DFT results

Q: What does SevenNet-0 (machine-learned potential) give for GeMgO₄Zn in Imma?
A: The Debye temperature from elastic constants is 578.3 K.

Q: What does PBE give for AgCsF₆GaK in F4̄3m?
A: The Debye temperature from elastic constants is 190.9 K.

Task: estimate the SevenNet-0+D3(BJ) (machine-learned potential) result for InGaAlP3 in Cm.
Answer: Debye temperature from elastic constants 330.6 K

Task: estimate the PBEsol result for As₅Ga₄In in I4̄.
Answer: Debye temperature from elastic constants 307.1 K

Task: estimate the rigid-ion Morse (force field) result for Ba₂O₉SrTi₃ in P3̄m1.
Answer: Debye temperature from elastic constants 563.6 K

Task: estimate the PBEsol result for AlInN₃Sc in P3m1.
Answer: Debye temperature from elastic constants 695.7 K

Q: What does MACE-MPA-0 (machine-learned potential) give for Hf2Co3GeSi3 in Amm2?
A: The Debye temperature from elastic constants is 343.9 K.

Task: estimate the PET-OMat-S (machine-learned potential) result for Cu₃Ni in Pm3̄m.
Answer: Debye temperature from elastic constants 377.6 K